First-principles data

According to RPBE//r²SCAN+rVV10, the reaction Zr(tfac)2* + Htfac(g) → Zr(tfac)3* + H* (on O) (tfac = trifluoroacetylacetonate) at a top Zr atom (originally bonded to 6 O) on pristine monoclinic ZrO2(-111) (1.33 nm² surface cell) (remark: not checked against measurements; a state may be metastable; crowded by its periodic images; the last uptake includes an O atom's return to its site) has a reaction energy ΔE for taking up the ligand of 1.99 eV.

At the rev-vdW-DF2//r²SCAN+rVV10 level, the reaction GaCl2* + F* + SiCl4(g) → GaCl3* + SiFCl3(g) at a top Ga atom (originally bonded to 5 F) on (01-12) GaF3 at the fivefold site (2.01 nm² surface cell) (remark: not checked against measurements; a state may be metastable) shows a reaction energy ΔE for taking up the ligand of -0.05 eV.

According to HSE06-D3(BJ)//r²SCAN+rVV10, the reaction Ga(hfac)2* + Hhfac(g) → Ga(hfac)3* + H* (on O) at a top Ga atom (originally bonded to 3 O) on bare β-Ga2O3(010) (1.37 nm² cell) (remark: not checked against measurements; a state may be metastable; crowded by its periodic images; the surface is metastable, as it has a lower form) has a reaction energy ΔE for taking up the ligand of -1.85 eV.

At the r²SCAN+rVV10 level, the reaction Si* + Hacac(g) → Si(acac)* + H* (on O) at a top Si atom (originally bonded to 4 O) on amorphous SiO2 containing 1.4 free OH per nm² (1.45 nm² surface cell) (remark: not checked against measurements; one patch of a glass that a learned potential made; the site is in a strained three-membered ring; the surface is metastable, as it has a lower form) shows a reaction energy ΔE for taking up the ligand of -1.56 eV.

According to RPBE//r²SCAN+rVV10, the reaction ZrCl3* + F* + HCl(g) → ZrCl4* + HF(g) at a top Zr atom (originally bonded to 6 F) on (-111)-oriented β-ZrF4 surface (1.80 nm² surface cell) (remark: not checked against measurements; a state may be metastable) has a reaction energy ΔE for taking up the ligand of 1.26 eV.

At the RPBE//r²SCAN+rVV10 level, the reaction ZnCl2(py)* + pyridine(g) → ZnCl2(py)2* (py = pyridine) at a top Zn atom (originally bonded to 3 O) on clean (10-10) facet of wurtzite-structure ZnO (1.34 nm² surface cell) (remark: not checked against measurements; a state may be metastable) shows a reaction energy ΔE for taking up the ligand of -0.18 eV.

At the r²SCAN+rVV10 level, the reaction Al(CH3COO)* + CH3COOH(g) → Al(CH3COO)2* + H* (on O) at a top Al atom (originally bonded to 3 O) on bare amorphous Al2O3 surface (1.11 nm² surface cell) (remark: not checked against measurements; one patch of a glass that a learned potential made) shows a reaction energy ΔE for taking up the ligand of -2.87 eV.

At the ωB97M-V//r²SCAN+rVV10 level, the reaction Ti(hfac)* + Hhfac(g) → Ti(hfac)2* + H* (on O) at a top Ti atom (originally bonded to 5 O) on pristine rutile TiO2(110) (1.15 nm² surface cell) (remark: not checked against measurements; a state may be metastable; sensitive to the slab's thickness) shows a reaction energy ΔE for taking up the ligand of -0.81 eV.